Within r2SCAN+rVV10, Fe2AsSe3 [C2/m, No. 12] (no spin) is found to have a volume of 16 Å³/atom.
intermetallic ScHf2Hg2 [I4/mmm, No. 139] was studied in r2SCAN, where its volume equals 21 Å³/atom.
Within PBE, barium thallium oxide (Ba3TlO) [Pm-3m, No. 221] is found to have a volume of 34 Å³/atom.
Within r2SCAN+rVV10, cesium lutetium selenide (CsLu5Se8) [Immm, No. 71] is found to have a volume of 28 Å³/atom.
Within r2SCAN+U, lanthanum nickel vanadium oxide (La2NiVO6) [P-1, No. 2] is found to have a volume of 12 Å³/atom.
Within r2SCAN, sodium scandium sulfide (NaScS2) [I41/amd, No. 141] is found to have a volume of 20 Å³/atom.
PbSnF4 [P4/mmm] was studied in r2SCAN, where its volume equals 17 Å³/atom.
Mg3TiO4 [P2/c] (no spin) was studied in r2SCAN, where its volume equals 9 Å³/atom.
NaZrNSe [Pmmn, No. 59] was studied in r2SCAN, where its volume equals 19 Å³/atom.
intermetallic MgMn2Ru [F-43m, No. 216] was studied in r2SCAN, where its volume equals 15 Å³/atom.
Tl2TeBr2Cl4 [I4/m] was studied in r2SCAN+rVV10, where its volume equals 29 Å³/atom.
sodium calcium antimonide (NaCaSb) [P-62m, No. 189] was studied in r2SCAN, where its volume equals 29 Å³/atom.